DFT results

Within HSE06-D3(BJ) on r²SCAN+rVV10 geometries, a parallel bilayer of boron phosphide on MoS2 in AbA Ca stacking (stacking listed bottom to top, anions in uppercase, layers strained to a common in-plane lattice constant) (remark: not checked against measurements; sensitive to the layer spacing, which this method didn't relax) is found to have an energy relative to AbA Bc stacking of 49.86 meV per unit cell.